{"compound": "B1 C3 K2 N3", "space_group": "Fdd2, orthorhombic", "method": "DFT (r2SCAN)", "nearest neighbours (C–N) [Å]": 1.18, "nearest neighbours (B–C) [Å]": 1.50, "nearest neighbours (K–N) [Å]": 2.86}
{"compound": "Ba2 Ce1 Cu2 S5", "space_group": "C2/m, monoclinic", "method": "DFT (r2SCAN)", "nearest neighbours (Cu–S) [Å]": 2.31, "nearest neighbours (Ce–S) [Å]": 2.71, "nearest neighbours (Ba–S) [Å]": 3.09}
{"compound": "RbBaPaO4", "space_group": "I4mm", "method": "DFT (r2SCAN)", "nearest neighbours (Pa–O) [Å]": 2.09, "nearest neighbours (Ba–O) [Å]": 2.61, "nearest neighbours (Rb–O) [Å]": 2.71}
{"compound": "Ga1 Mo1 O6 W1", "space_group": "Pc, monoclinic", "method": "r2SCAN+U", "nearest neighbours (W–O) [Å]": 1.90, "nearest neighbours (Ga–O) [Å]": 1.94, "nearest neighbours (Mo–O) [Å]": 1.99}
{"compound": "Fe1 Si1 Tb1", "space_group": "P4/nmm, tetragonal", "method": "DFT (r2SCAN)", "nearest neighbours (Fe–Si) [Å]": 2.41, "nearest neighbours (Tb–Fe) [Å]": 2.95}
{"compound": "KYCuBr6", "space_group": "C2", "method": "r2SCAN+U+rVV10", "nearest neighbours (Cu–Br) [Å]": 2.45, "nearest neighbours (Y–Br) [Å]": 2.71, "nearest neighbours (K–Br) [Å]": 3.24}
{"compound": "Ba1 Cl6 Na1 Pu1", "space_group": "P-31c, trigonal", "method": "r2SCAN+rVV10", "nearest neighbours (Pu–Cl) [Å]": 2.72, "nearest neighbours (Na–Cl) [Å]": 2.76, "nearest neighbours (Ba–Cl) [Å]": 3.07}
{"compound": "RhO(PO4)", "space_group": "C2/c", "method": "DFT (r2SCAN)", "nearest neighbours (P–O) [Å]": 1.54, "nearest neighbours (Rh–O) [Å]": 1.85}
{"compound": "Cl5 Cs1 Hg2", "space_group": "P2₁/m, monoclinic", "method": "r2SCAN+rVV10", "nearest neighbours (Hg–Cl) [Å]": 2.33, "nearest neighbours (Cs–Cl) [Å]": 3.50}
{"compound": "Ba1 Ca1 O3 Pt1", "space_group": "C2/m, monoclinic", "method": "DFT (r2SCAN)", "nearest neighbours (Pt–O) [Å]": 2.00, "nearest neighbours (Ca–O) [Å]": 2.36, "nearest neighbours (Ba–O) [Å]": 2.52}
{"compound": "Cr1 Cs1 H4", "space_group": "C2/m, monoclinic", "method": "DFT (r2SCAN)", "nearest neighbours (Cr–H) [Å]": 1.66, "nearest neighbours (Cs–H) [Å]": 3.00}
{"compound": "Cu1 Hg1 I1 S1", "space_group": "Pna2₁, orthorhombic", "method": "r2SCAN+rVV10", "nearest neighbours (Cu–S) [Å]": 2.25, "nearest neighbours (Hg–S) [Å]": 2.40, "nearest neighbours (Cu–I) [Å]": 2.63}
{"compound": "Ag6 Sn6 Y1", "space_group": "Immm, orthorhombic", "method": "DFT (r2SCAN)", "nearest neighbours (Ag–Sn) [Å]": 2.89, "nearest neighbours (Sn–Sn) [Å]": 2.93, "nearest neighbours (Y–Sn) [Å]": 3.28}
{"compound": "Co1 Ga2 La1 Ru1", "space_group": "I-4m2, tetragonal", "method": "DFT (r2SCAN)", "nearest neighbours (Co–Ga) [Å]": 2.42, "nearest neighbours (Ru–Ga) [Å]": 2.42, "nearest neighbours (La–Co) [Å]": 3.25}
{"compound": "ZrW2", "space_group": "Fd-3m", "method": "DFT (r2SCAN)", "nearest neighbours (W–W) [Å]": 2.70, "nearest neighbours (Zr–W) [Å]": 3.16}
{"compound": "Mn3Sn2S2", "space_group": "R-3m", "method": "DFT (r2SCAN)", "nearest neighbours (Mn–S) [Å]": 2.30, "nearest neighbours (Mn–Sn) [Å]": 2.82, "nearest neighbours (Sn–S) [Å]": 2.94}
{"compound": "Br2 Cl5 Cu2 K3", "space_group": "I4/mmm, tetragonal", "method": "r2SCAN+U+rVV10", "nearest neighbours (Cu–Cl) [Å]": 2.37, "nearest neighbours (Cu–Br) [Å]": 2.49, "nearest neighbours (K–Cl) [Å]": 3.19}
{"compound": "Ba2 Fe1 O4", "space_group": "I4/mmm, tetragonal", "method": "r2SCAN+U", "nearest neighbours (Fe–O) [Å]": 1.91, "nearest neighbours (Ba–O) [Å]": 2.74}
{"compound": "Br6 Pu2 Y1", "space_group": "C2/m, monoclinic", "method": "r2SCAN+rVV10", "nearest neighbours (Y–Br) [Å]": 2.82, "nearest neighbours (Pu–Br) [Å]": 2.95}
{"compound": "La1 Sn1 Te3", "space_group": "C2/m, monoclinic", "method": "r2SCAN+rVV10", "nearest neighbours (Te–Te) [Å]": 2.82, "nearest neighbours (Sn–Te) [Å]": 2.84, "nearest neighbours (La–Te) [Å]": 3.21}
{"compound": "Ag1 Ga3 Pt4 Sr2", "space_group": "P-4m2, tetragonal", "method": "DFT (r2SCAN)", "nearest neighbours (Pt–Ga) [Å]": 2.48, "nearest neighbours (Pt–Ag) [Å]": 2.69, "nearest neighbours (Sr–Pt) [Å]": 3.19}
{"compound": "Ba2 N1 Zn1", "space_group": "Pnma, orthorhombic", "method": "r2SCAN+rVV10", "nearest neighbours (Zn–N) [Å]": 1.92, "nearest neighbours (Ba–N) [Å]": 2.69}
{"compound": "Cr2 Mo1 O6 V1", "space_group": "R3, rhombohedral", "method": "r2SCAN+U", "nearest neighbours (Cr–O) [Å]": 1.96, "nearest neighbours (V–O) [Å]": 2.00, "nearest neighbours (Mo–O) [Å]": 2.10}
{"compound": "Au1 Hf2 Sb3", "space_group": "P-4m2, tetragonal", "method": "DFT (r2SCAN)", "nearest neighbours (Au–Sb) [Å]": 2.82, "nearest neighbours (Hf–Sb) [Å]": 2.97}